| Crystal | Case | Functional | Remark | Result |
|---|---|---|---|---|
| a free-standing (001) film of 8 cation layers cut from polar orthorhombic (Pca21) HfO2 | polar axis c, in-plane lattice relaxed, with areas as cut, bare, faces named by its polarization as cut | r²SCAN+rVV10 | not checked against measurements; the film left that phase as it relaxed, and what it became depends on the search | interplanar spacing of cation planes 1 and 2, indexed from the surface the polarization points toward 2.614 Å; interplanar spacing of cation planes 2 and 3, indexed from the surface the polarization points toward 2.676 Å; interplanar spacing of cation planes 3 and 4, indexed from the surface the polarization points toward 2.619 Å; interplanar spacing of cation planes 4 and 5, indexed from the surface the polarization points toward 2.660 Å; interplanar spacing of cation planes 5 and 6, indexed from the surface the polarization points toward 2.619 Å; interplanar spacing of cation planes 6 and 7, indexed from the surface the polarization points toward 2.676 Å |
| a free-standing (211) film of 5 cation layers cut from antipolar orthorhombic (Pbca) ZrO2 | indexed on a 10.1 × 5.3 × 5.1 Å cell, at +1.5% biaxial strain, bare | r²SCAN+rVV10 | not checked against measurements | separation of cation layers 1 and 2 (layer 1 outermost, mean of the two faces) 2.930 Å; separation of cation layers 2 and 3 (layer 1 outermost, mean of the two faces) 2.926 Å |
| a free-standing (100) film of 6 cation layers cut from monoclinic (P21/c) Hf0.5Zr0.5O2 | Hf and Zr in alternate planes, with 2 H2O taken up on each face per 27 Å² cell | r²SCAN+rVV10 | not checked against measurements | separation of cation layers 1 and 2 (layer 1 outermost, mean of the two faces) 2.257 Å; separation of cation layers 2 and 3 (layer 1 outermost, mean of the two faces) 2.791 Å; separation of cation layers 3 and 4 (layer 1 outermost, mean of the two faces) 2.249 Å |